First-principles data

SnSi6C7 (space group R3m), +2% biaxial strain in the (0001) plane by DFT-PBEsol => electron effective mass m* 0.39 mₑ